Simulation summary

1. Pd₆SiSb₂ (No. 157), Pb_{Sb}, 1 in every 12 substituted: HSE06 DOS near EF (about ±0.4 eV) 0.248 states/eV per atom